Computed values

1. Zr3NbC4 [R-3m], -1% biaxial strain in the (0001) plane: revTPSS D(E) averaged from about 0.2 eV below to about 0.2 eV above EF 0.266 states/eV per atom
2. monoclinic copper thiochromite (CuCr2S4) [P2/m]: revPBE D(E) averaged from about 0.2 eV below to about 0.2 eV above EF 0.533 states/eV per atom, spin polarization P close to the Fermi level 83.26 %, largest on-site spin moment 2.554 μB
3. wurtzite aluminum antimonide: GW (G0W0 from PBE) calculated bandgap 1.71 eV; vs expt.: AlSb (phase not stated): band gap 1.6 eV (indirect, approximate absorption edge, optical absorption)
4. NaCl-type aluminum arsenide: DFT (PBE) D(E) averaged from about 0.2 eV below to about 0.2 eV above EF 0.396 states/eV per atom, average electron speed at the Fermi level 7.462 10⁵ m/s
5. TaMoO4, sheet: DFT (r2SCAN) D(E) averaged from about 0.2 eV below to about 0.2 eV above EF 0.282 states/eV per atom
6. Y2GeSiO7 [Cm], +3% uniaxial strain along [001]: DFT (r2SCAN) cell length a 6.898 angstrom, lattice constant b 8.955 angstrom, unit-cell edge length c 4.993 angstrom, mass density 4.301 g/cc, ⟨dNN⟩ 1.783 angstrom, minimum first-shell coordination distance d_min of Ge 1.739 angstrom
7. orthorhombic GaIn2PAs2 [Immm], at 2 GPa: DFT (LDA) mean atomic volume 20.0 Å³/atom
8. trigonal AlGaScN3 [P3m1]: hybrid DFT (HSE06) calculated direct gap Eg,dir 3.801 eV
9. orthorhombic PbB2CGe [Ima2]: MACE-MPA-0 (machine-learned potential) softest optical mode frequency at q = 0 (negative if unstable) -49.25 cm-1
10. monoclinic AlGa2InP4 [Pm]: mBJ calculated bandgap 2.00 eV
11. rhombohedral AlGaO3 [R3c], -1.5% strain applied along the [0001] axis: SevenNet-l3i5 (machine-learned potential) energy relative to the unstrained structure 2.177 meV/atom, axial stress under uniaxial loading (tensile positive) -4.936 GPa
12. HfAu [Pm-3m]: DFT (r2SCAN) D(E) averaged from about 0.2 eV below to about 0.2 eV above EF 1.145 states/eV per atom, average electron speed at the Fermi level 4.158 10⁵ m/s
13. trigonal ZnMgTe2 [P3m1], (0001) biaxial strain, ε = -1%: hybrid DFT (HSE06) calculated direct gap Eg,dir 2.143 eV
14. cubic FeNi [Pm-3m]: SevenNet-l3i5 (machine-learned potential) ΔE relative to P4/mmm 50.98 meV/atom
15. monoclinic Sn3Ni4Si [Pm], (010) biaxial strain, ε = +1.5%: DFT (PBEsol) mean atomic volume 15.3 Å³/atom
16. triclinic Sn2Co2SrO8 [P1]: DFT (r2SCAN) largest on-site spin moment 2.980 μB
17. SrBaRu2O6 [Fm-3m]: DFT (PBE) cell length a 8.012 angstrom, mass density 6.756 g/cc, ⟨dNN⟩ 2.169 angstrom, minimum first-shell coordination distance d_min of Ru 2.003 angstrom, largest Ru–ligand distance in the first coordination shell 2.003 angstrom
18. orthorhombic GeSnO4 [Cmmm]: TASK harmonic mean of the directional hole effective masses 1.296 m_0
19. monoclinic CrTi2ZrC4 [C2/m], (001) biaxial strain, ε = +1%: DFT (LDA) D(E) averaged from about 0.2 eV below to about 0.2 eV above EF 0.484 states/eV per atom, spin polarization P close to the Fermi level 34.83 %, largest on-site spin moment 0.958 μB
20. trigonal AlGaInP3 [P3m1], -2.25% uniaxial deformation along [1-100], cell otherwise fixed: DFT (PBE) (remark: without LO-TO splitting) maximum zone-center phonon frequency (no LO-TO splitting) 429 cm-1
21. trigonal Sn2SSe3 [P-3m1], +2% strain applied along the [1-100] axis: PBE+D3(BJ) mean atomic volume 24.9 Å³/atom
22. WMo3S6Se2 [Pm]: GFN1-xTB (tight binding) (remark: doubtful: it relaxed to a cell whose proportions differ from the given one's by over 8%) mean atomic volume 18.0 Å³/atom
23. tetragonal silver gallium oxide (AgGaO2) [P4/mmm]: DFT (r2SCAN) (remark: doubtful) D(E) averaged from about 0.2 eV below to about 0.2 eV above EF 0.115 states/eV per atom
24. hexagonal AgK2As [P63/mmc]: PET-MAD-S 1.6 (machine-learned potential) Hill shear modulus 11.08 GPa, E_Hill 27.25 GPa, elastic stiffness c11 50.14 GPa, elastic stiffness c12 21.24 GPa, elastic stiffness c13 10.95 GPa, elastic stiffness c33 11.59 GPa